DFT results

crystal & symmetry & case & method & remark & result \\
\hline
tetragonal SnFeLa$_{3}$ & P4mm & - & r2SCAN & - & cell parameter a 5.274 Å; lattice parameter c 5.188 Å; density 6.803 g/cm³ \\
tetragonal Mg$_{2}$GeSiN$_{4}$ & I-4 & - & GAM & without LO-TO splitting & ω$_{max}$(Γ) 779 1/cm \\
cubic Cu$_{4}$AgTi & F-43m & +3% shear strain between [001] and [110] & PBEsol & - & lowest zone-center optical phonon frequency (negative if imaginary) 92.99 1/cm \\
tetragonal In$_{2}$ZnLa$_{3}$ & P4/mmm & - & r2SCAN & - & lowest zone-center optical phonon frequency (negative if imaginary) 59.56 1/cm \\
cubic InBiAu & F-43m & - & PBEsol & - & density of states within about 0.2 eV of the Fermi energy 0.602 states/eV per atom; mean magnitude of the group velocity on the Fermi surface 8.062 10⁵ m/s; second-order elastic constant C$_{11}$ 93.37 GPa; second-order elastic constant C$_{12}$ 63.28 GPa; second-order elastic constant C$_{44}$ -3.21 GPa \\
rhombohedral AgLi$_{4}$Br$_{5}$ & R3m & - & PBEsol & - & m$_{e}$* 0.44 mₑ \\
orthorhombic CoV$_{2}$ & Fmmm & - & PET-OMat-S (machine-learned potential) & doubtful: it relaxed to a cell whose proportions differ from the given one's by over 8% & average volume per atom 12.3 Å³ per atom \\
tetragonal Ag$_{2}$YBa & P4/mmm & - & PBEsol & - & calculated energy band gap 0.00 eV \\
monoclinic Sn$_{2}$MgBaTe$_{4}$ & P2/m & - & PBEsol & - & arithmetic mean of the Voigt and Reuss shear moduli 20.23 GPa; VRH Young's modulus 52.19 GPa; VRH Poisson's ratio 0.290; longitudinal sound velocity v$_{l}$ (polycrystalline) 3.450 km s⁻¹; transverse acoustic velocity v$_{T}$ in polycrystalline form 1.876 km s⁻¹; Debye temperature derived from elastic moduli 194.6 K \\
stannite ZnCu$_{2}$SiTe$_{4}$ & - & at 1.5 GPa & r2SCAN & without LO-TO splitting & ω$_{max}$(Γ) 357 1/cm \\
orthorhombic Al$_{2}$CaTe$_{2}$Se$_{2}$ & Pnc2 & on the lattice of SrAl2Te2Se2 & r2SCAN+D4 & - & calculated energy band gap 2.51 eV \\
cubic AlCuPdIr & F-43m & +0.5% uniaxial strain along [110] & PBEsol & - & density of states within about 0.2 eV of the Fermi energy 0.377 states/eV per atom; mean magnitude of the group velocity on the Fermi surface 5.403 10⁵ m/s; strain energy 0.215 meV/atom; σ$_{uniaxial}$ (tensile > 0) 1.063 GPa \\